bilayer of GaSe-type Ga2SSe (S-Ga-Ga-Se from the bottom) on SnS2 in AbC CbbC stacking, stacking order: bottom → top, anions: uppercase, in-plane lattices: strained to match; HSE06-D3(BJ) on r2SCAN+rVV10 geometries (remark: not checked against measurements; sensitive to the layer spacing, which this method didn't relax); energy relative to AbC AccA stacking 101.09 meV per unit cell